First-principles data

crystal & space group & theory & result \\
\hline
Ba$_{2}$MgSb$_{2}$ & Cmc2$_{1}$ & r²SCAN & n$_{a}$ 2.993; index of refraction for b-polarized light 2.879; index of refraction for c-polarized light 2.955 \\
Rb3Nb(O2)4 & I-42m & r²SCAN & ordinary refractive index 1.634; index of refraction for c-polarized light 1.633 \\
Bi$_{3}$InS$_{6}$ & R3m & r²SCAN & ordinary refractive index 3.456; index of refraction for c-polarized light 2.735 \\
MgGa$_{2}$SnN$_{4}$ & I$\bar{4}$2m & r²SCAN & ordinary refractive index 2.381; index of refraction for c-polarized light 2.417 \\
brownmillerite Sr2In2O5 & Ima2 & r²SCAN & n$_{a}$ 1.990; index of refraction for b-polarized light 1.951; index of refraction for c-polarized light 1.953 \\
SiP$_{2}$S$_{6}$ & R3 & r²SCAN & ordinary refractive index 2.742; index of refraction for c-polarized light 2.107 \\
Sr$_{2}$ZnAsP & Cmc2$_{1}$ & r2SCAN and r2SCAN+rVV10 & n$_{a}$ 2.963; index of refraction for b-polarized light 2.897; index of refraction for c-polarized light 2.985 \\
ZnIn$_{2}$SeS$_{3}$ & P1 & r2SCAN and r2SCAN+rVV10 & refractive index for light polarized at θ = 69° from z and φ = 133° from x 2.424; refractive index for light polarized at θ = 49° from z and φ = 22° from x 2.434; refractive index for light polarized at θ = 49° from z and φ = −118° from x 2.442 \\
BeCdGe$_{2}$P$_{4}$ & I$\bar{4}$ & r²SCAN & ordinary refractive index 3.203; index of refraction for c-polarized light 3.263 \\
Li$_{2}$ZrTeO$_{6}$ & R3 & r²SCAN & ordinary refractive index 1.979; index of refraction for c-polarized light 2.019 \\
ordered Mg$_{0.8}$Zn$_{0.2}$Se & R3m & r²SCAN & ordinary refractive index 2.164; index of refraction for c-polarized light 2.132 \\
ordered Mg$_{0.5}$Cd$_{0.5}$Te & P3m1 & r²SCAN & ordinary refractive index 2.729; index of refraction for c-polarized light 2.874 \\
WOCl4 & I4 & r2SCAN and r2SCAN+rVV10 & ordinary refractive index 2.070; index of refraction for c-polarized light 1.966 \\
BeGeAsP & Cc & r²SCAN & refractive index for light polarized at θ = 41° from z and φ = 0° from x 3.180; index of refraction for b-polarized light 3.224; refractive index for light polarized at θ = 49° from z and φ = 180° from x 3.252 \\
In2Te2Se & I41md & r²SCAN & ordinary refractive index 2.484; index of refraction for c-polarized light 2.388 \\
BiAlO$_{3}$ & Pmc2$_{1}$ & r²SCAN & n$_{a}$ 2.372; index of refraction for b-polarized light 2.202; index of refraction for c-polarized light 2.176 \\